Calculated properties

Task: estimate the PET-OMat-S (machine-learned potential) result for Sc2Ni2BiSb (R3m).
Answer: elastic stiffness coefficient c44 62.67 GPa and Hill-averaged Poisson ratio 0.236

Q: What does r2SCAN give for the (010) Au3InSbBi surface (P21/m) (film thickness 8.2 Å)?
A: The E_vac − E_F is 4.07 eV.

Q: What does r2SCAN give for a neutral Rh vacancy (V(Rh)) (next to 4 Mg, 6 Rh and 4 Ti) in MgTi2Rh3 (P4/mmm) (24-atom supercell)?
A: The average outward displacement of the defect's nearest neighbors is -0.025 Å and the largest displacement of a host atom is 0.139 Å.

Task: estimate the MS2 result for Cl substituting for O (5-fold site) in LaTiNO2 (I212121) (12.5% Cl).
Answer: calculated maximum gap around the Fermi energy 1.568 eV and calculated occupied-unoccupied gap 0.000 eV